Computed values

Task: estimate the ωB97X-D3(BJ) result for gaseous MoCl3(NCMe)⁻ (triplet, rearranged, anion of: (acetonitrile)trichloromolybdenum).
Answer: charge on the Mo atom from Hirshfeld population analysis (HPA) 0.50 e, lowest Hirshfeld partial charge on any Cl atom -0.40 e, most positive Hirshfeld charge on a single Cl atom -0.33 e, Hirshfeld spin population ρ_spin(Mo) 1.62, lowest Hirshfeld atomic spin density among the Cl atoms 0.09 and maximum Hirshfeld net spin (α − β) at any one chlorine centre 0.12